Computed values

Crystal & Symmetry & Functional & Result \\
\hline
C$_{10}$H$_{17}$N$_{3}$O$_{4}$ & P2$_{1}$ & r2SCAN+SOC & r2SCAN gap with SOC 5.03 eV \\
Li₃UTe₄ & P2/c & r2SCAN+rVV10 & average QTAIM atomic volume of Li 4.2 Å³; average QTAIM atomic volume of U 21.7 Å³; average QTAIM atomic volume of Te 45.7 Å³ \\
RhPd$_{3}$Sn$_{2}$ & Pmc2$_{1}$ & r2SCAN & N(E$_{F}$) 0.25 per eV per atom \\
CrFeRuSi & F-43m & r2SCAN & maximum integrated spin magnetization within an atomic sphere 2.06 μB \\
La2CoPtC & P4/mmm & r2SCAN & La 5d contribution to N(E$_{F}$) in states per eV per La atom 0.49; La 4f contribution to N(E$_{F}$) in states per eV per La atom 0.053; Co 3d contribution to N(E$_{F}$) in states per eV per Co atom 0.50; Pt 5d contribution to N(E$_{F}$) in states per eV per Pt atom 0.16; C 2p contribution to N(E$_{F}$) in states per eV per C atom 0.13 \\
Ti3Cr8Al & R3m & r2SCAN & Ti 3d contribution to N(E$_{F}$) in states per eV per Ti atom 0.76; Cr 3d contribution to N(E$_{F}$) in states per eV per Cr atom 0.68; Al 3p contribution to N(E$_{F}$) in states per eV per Al atom 0.096 \\
La$_{2}$SiO$_{5}$ & C2/c & r2SCAN & G 44.4 GPa; Young's modulus E 111 GPa; Poisson's ratio σ 0.25; calculated density 5.19 g/cm^3; K 70.5 GPa; Ranganathan–Ostoja-Starzewski anisotropy index 0.54 \\
Ca$_{2}$InGa & P4/mmm & r2SCAN & reflectance at 450 nm 55 %; reflectance at 550 nm 61 %; reflectance at 633 nm 72 %; reflectance at 650 nm 72 % \\
CeZnN$_{2}$ & R$\bar{3}$m & HSE06 & calculated direct band gap 2.79 eV; calculated E$_{g}$ (with SOC) 2.42 eV \\
Na$_{2}$Se$_{2}$ & P$\bar{6}$2m & r2SCAN+SOC & r2SCAN gap with SOC 0.11 eV \\
SrPd$_{5}$As$_{2}$ & Immm & r2SCAN & incompressibility 110 GPa \\
Ba$_{2}$Ti$_{2}$F$_{11}$ & P3$_{2}$21 & r2SCAN+U & calculated density 4.36 g/cm^3 \\
SrPdAgIn & R3m & r2SCAN & width of the hyperbolic frequency range 0.00 eV; mean imaginary part of the interband dielectric function from 800 to 2500 nm 15 \\
La$_{5}$InSe$_{8}$ & I$\bar{4}$ & r2SCAN+rVV10 & average La Bader charge 1.82 e; average In Bader charge 0.61 e; average Se Bader charge -1.22 e \\
Lu3As2Se & P-3m1 & r2SCAN & distance between the nearest lutetium and arsenic atoms 2.76 angstrom; distance between the nearest lutetium and selenium atoms 2.90 angstrom \\
Cs$_{2}$NaScH$_{6}$ & Fm$\bar{3}$m & r2SCAN & VB1–VB2 splitting 0.00 eV \\
KGaCr$_{2}$O$_{8}$ & P$\bar{3}$ & HSE06 & calculated energy band gap 3.9 eV \\
HfSiAs & P4/nmm & r2SCAN & real part of the relative permittivity at 633 nm 8.4; imaginary relative permittivity (2nk) at 633 nm 13 \\
LuUO$_{4}$ & R$\bar{3}$m & r2SCAN+U & ΔE$_{hull}$ 33 meV atom⁻¹; calculated density 10.54 g/cm^3 \\
Zr$_{2}$Ru & I4/mmm & r2SCAN & average QTAIM atomic volume of Zr 16.7 Å³; average QTAIM atomic volume of Ru 23.2 Å³ \\
Mo$_{3}$CrRh$_{4}$ & I4/mmm & r2SCAN & plasma frequency 4.80 eV; rms electron group velocity at E$_{F}$ 4.84 ×10⁵ m/s; ρλ 11.7 ×10⁻¹⁶ Ω m²; ω$_{p}$,min 4.36 eV; largest intraband plasma frequency 5.01 eV; resistivity scaling figure of merit ρλ for the best axis 11.0 ×10⁻¹⁶ Ω m² \\
NdFe₄B₄ & P4₂/n & r2SCAN & incompressibility 158 GPa \\
Y(SeO$_{3}$)Cl & Pnma & r2SCAN shifted to the HSE06 gap & long-wavelength index of refraction 1.78; optical dielectric constant 3.18; RI at 589 nm 1.81; long-wavelength birefringence 0.093; birefringence at a wavelength of 589 nm 0.101; Abbe number 41 \\
RbTi$_{2}$OSe$_{2}$ & P4/mmm & r2SCAN & heat of formation -1.9 eV atom⁻¹ \\